DFT results

Crystal, System, Method, Remark, "Segregation energy (from the like site 4.5 Å deep, negative if this site is favored) [eV]"
one Nb atom filling a single Si vacancy in the top atomic layer of the Si-terminated (011) facet of IrSi, axis convention b < a < c, BEEF-vdW on rescaled rev-vdW-DF2 geometries, "the same calculation in rev-vdW-DF2 missed its lab check on pure metals; reference state: a whole plane shifted sideways, so it may depend on the slab's size", 0.05